Simulation summary

At the DFT (PBEsol) level, orthorhombic Pb3Mg2Se3TeS (Imm2, orthorhombic) (remark: doubtful: the cell and its end members may not have kept one structure) shows an E_mix (ref. Mg2Pb3Se3Te2 and Mg2Pb3Se3S2, both Imm2) of 9.357 meV per atom.